DFT-HSE06 predicts that a NH-decorated O vacancy near the interface of GeO2 on an Ge(001) substrate (0.4 Å into the a-GeO2 from interface 1) (remark: one site in one model; not checked against measurements) has a ΔE_pass vs. N2 and H2 molecules, Fermi level at the Ge midgap (exothermic < 0) of -1.26 eV and an energy of passivation by NH3 with release of H2 (exothermic if negative), Fermi level at mid-gap of germanium of -0.15 eV.
DFT-HSE06 gives a near-interface Si dangling bond (3 × N back bonds) with NH2 added, Si3N4 on polar Al0.25Ga0.75N faces (1.0 Å inside the a-Si3N4 layer, measured from interface 2 with the N-face (000-1) of Al0.25Ga0.75N) (remark: one site in one model; the site was built around H, so may be tight; a lower structure may be missing; not checked against measurements) a ΔE_rxn for passivation against N2 and H2 molecules at a mid-gap EF of Al0.25Ga0.75N (negative exothermic) of -1.39 eV and a passivation energy E_pass (NH3 in, 1/2 H2 out, negative = exothermic) at midgap Fermi level of Al0.25Ga0.75N of -0.28 eV.